1. Ir(111)-(2×2)-O (θ = 1/4, fcc sites), surface O atom (bonded to 3 Ir, and to Al of the adsorbate; 0.1 Å above the adsorbate-free surface's top heavy atom) beside intact adsorbed AlMe2Cl, coverage 0.98 per nm²: r²SCAN+rVV10 (remark: at best metastable, as a reacted form is lower) smallest bonded O–Ir distance 2.11 Å, maximum O–Ir bond length 2.14 Å, O–Al bond length to the adsorbate 1.85 Å